Computed values

formula  space group  system  theory  remark  result  experimental value
(100)-oriented Rh5Ge2Si surface  Pbam, No. 55  film 5.4 angstroms in thickness  r²SCAN+D3(BJ)  -  surface energy 2.16 J/m²  -
MoNbTa4C3  P3m1, No. 156  neutral Mo monovacancy, supercell of 36 atoms  r²SCAN  -  density of states within about 0.4 eV of the Fermi level 0.353 states/eV per atom  -
(001)-oriented monoclinic germanium dioxide surface  -  film 4.4 angstroms in thickness  LDA  -  computed smallest direct gap 1.694 eV  bulk GeO2 (rutile, P42/mnm): band gap 4.68 eV
In6N2P3As  Cm, No. 8  neutral In monovacancy (site 2 of 4), supercell of 36 atoms  r²SCAN+D3(BJ)-ATM  doubtful: the moment doesn't fit the electron count, so bands are partly filled on this k-mesh  net spin moment of the cell 0.674 μB; largest spin moment on one atom 0.044 μB  -
lanthanum vanadate (LaVO4)  I41/a, No. 88  (001) facet, film 8.9 angstroms in thickness  LDA  -  computed smallest direct gap 2.942 eV  -
(110)-oriented HgMgSe2 surface  I-42d, No. 122  film 8.5 angstroms in thickness  PBEsol  -  ionization potential 5.86 eV  -
Ba3ScZr2O9  P-3m1  -  HSE06  -  density of states within about 0.4 eV of the Fermi level 0.459 states/eV per atom  -
Zr5FeZn4  P4/mmm  (110) surface, 9.2 Å film  r²SCAN  -  density of states within about 0.2 eV of the Fermi level 0.568 states/eV per atom; spin polarisation near the Fermi level -7.51 %; largest spin moment on one atom 2.197 μB  -
Mo5VTi2  I4/mmm, No. 139  neutral Mo antisite on the vanadium site, 32 atoms per supercell, pure elements as reference  PBEsol  -  defect formation energy -0.16 eV  -
CaPd2GeSi  I4mm  -  PET-OMAD-S (machine-learned potential)  -  shear modulus (Hill average) 34.48 GPa; Young's modulus (Hill average) 92.61 GPa; elastic constant C11 144.0 GPa; elastic constant C12 52.27 GPa; elastic constant C13 87.44 GPa; elastic constant C33 158.4 GPa  -
pentatungsten trisilicide (W5Si3)  C2/c, No. 15  In substituting for W (6-fold site), on 1 of 20 sublattice sites  r²SCAN  -  substitution energy 3.10 eV  -
NbFeGe  Pnma  -  vdW-DF  -  density of states within about 0.4 eV of the Fermi level 0.782 states/eV per atom  -
CuPdLa2Ge2  P-6m2, No. 187  Si substituting for Ge (next to 3 Pd), 25% Si-doped  WC  -  density of states within about 0.4 eV of the Fermi level 0.666 states/eV per atom  -
Sn4SSe7  -  Cl substituting for Se (site 7 of 7) in a sheet, 1 in 21  r²SCAN  doubtful  substitution energy -0.75 eV  -
AuAgCuIn  P3m1  (11-20) surface, 7.5 Å film  r²SCAN  -  density of states within about 0.2 eV of the Fermi level 0.321 states/eV per atom  -
B2 ruthenium aluminide  -  Y substituting for Ru, on 1 of 16 sublattice sites  PBEsol  -  density of states within about 0.4 eV of the Fermi level 0.758 states/eV per atom  -
SnPd2Ba5  Fmmm, No. 69  K substituting for Ba (site 3 of 3), on 1 of 20 sublattice sites  r²SCAN  doubtful: the moment doesn't fit the electron count, so bands are partly filled on this k-mesh  net spin moment of the cell 2.888 μB; largest spin moment on one atom 0.059 μB  -
PdAg5Sn2  P3m1  Li substituting for Ag (site 3 of 5), 20% Li  HSE06  -  density of states within about 0.4 eV of the Fermi level 0.281 states/eV per atom  -
HfZr2AlN  Cmcm  -  r²SCAN  -  volume 17.2 Å³ per atom  -
LuYCl2F4  I4/mmm, No. 139  -  PBEsol  doubtful: the cell and its end members may not have kept one structure  energy of mixing from YLuF6 and YLuCl6 in the Fm-3m structure -9.341 meV/atom  -
(100)-oriented Ni2PtCo surface  I4/mmm, No. 139  film 3.6 angstroms in thickness  r²SCAN  doubtful: it includes the strain energy of another functional's geometry  surface energy 2.25 J/m²  -
(11-20)-oriented La3GeS2 surface  P-3m1, No. 164  film 4.2 angstroms in thickness  r²SCAN+SOC  -  work function 2.46 eV  -
(100)-oriented Sn3RuSr surface  I4mm, No. 107  film 4.8 angstroms in thickness  TM  -  density of states within about 0.2 eV of the Fermi level 0.840 states/eV per atom  -
LiRaAgAs2  I-4m2  (100) surface, 6.9 Å film  PBEsol  -  density of states within about 0.2 eV of the Fermi level 0.297 states/eV per atom  -